At the MVS level, CaAuF<sub>4</sub> (space group I4/mcm, no. 140) (remark: doubtful: the average over energy may be far from the value at the Fermi level itself, and can even change the other way) shows an electronic density of states near the Fermi level (within about 0.4 eV) of 0.435 states/eV per atom.
According to PBEsol, silver gallium telluride (space group R3m, no. 160) (remark: doubtful: the average over energy may be far from the value at the Fermi level itself, and can even change the other way) has an electronic density of states near the Fermi level (within about 0.4 eV) of 0.270 states/eV per atom.
According to HSE06, the point defect Sc<sub>Rh</sub> in rhodium (on 1 of 27 sublattice sites) has an electronic density of states near the Fermi level (within about 0.4 eV) of 0.913 states/eV per atom.
At the AM05 level, Ta<sub>4</sub>ScV<sub>7</sub> (space group P2/m, no. 10) (distant dopant pair) (remark: doubtful: the average over energy may be far from the value at the Fermi level itself, and can even change the other way) shows an electronic density of states near the Fermi level (within about 0.4 eV) of 1.381 states/eV per atom.
According to PBEsol, Ru<sub>4</sub>Al<sub>23</sub>Pb (space group Cm, no. 8) has an electronic density of states near the Fermi level (within about 0.4 eV) of 0.304 states/eV per atom.
According to r2SCAN, the point defect Al<sub>Sc</sub><sup>×</sup> in Sc<sub>2</sub>Zn<sub>3</sub>Al (space group P6<sub>3</sub>/mmc, no. 194) (periodic cell with 36 atoms) has an electronic density of states near the Fermi level (within about 0.4 eV) of 0.651 states/eV per atom.
At the r2SCAN level, AgIn<sub>5</sub> (space group I4/mcm, no. 140) shows an electronic density of states near the Fermi level (within about 0.4 eV) of 0.376 states/eV per atom.
According to r2SCAN, Ta6Zn7 (space group R-3m) has an electronic density of states near the Fermi level (within about 0.4 eV) of 0.492 states/eV per atom.
At the PBEsol level, the point defect V<sub>Y</sub><sup>×</sup> (14-fold site) in Y<sub>3</sub>ScIn<sub>4</sub> (space group P4/mmm, no. 123) (periodic cell with 32 atoms) shows an electronic density of states near the Fermi level (within about 0.4 eV) of 0.678 states/eV per atom.
At the PBEsol level, the point defect Rh<sub>Si</sub><sup>×</sup> (9-fold site) in HfRh<sub>6</sub>Si<sub>4</sub> (space group P-6m2, no. 187) (periodic cell with 33 atoms) shows an electronic density of states near the Fermi level (within about 0.4 eV) of 0.633 states/eV per atom.
At the r2SCAN level, the point defect Pt<sub>Ni</sub> in Ni<sub>2</sub>Zn<sub>3</sub>Ge (space group Fd-3m, no. 227) (on 1 of 8 sublattice sites) shows an electronic density of states near the Fermi level (within about 0.4 eV) of 0.321 states/eV per atom.
At the PBEsol level, the point defect V<sub>N</sub><sup>×</sup> (site 1 of 4) in Zr<sub>3</sub>Nb<sub>5</sub>C<sub>4</sub>N<sub>4</sub> (space group P1, no. 1) (periodic cell with 32 atoms) shows an electronic density of states near the Fermi level (within about 0.4 eV) of 0.344 states/eV per atom.